Calculated properties

* At1 Fr1 Mn1 O6 [#149]: HSE06 theoretical E_gap 2.6 eV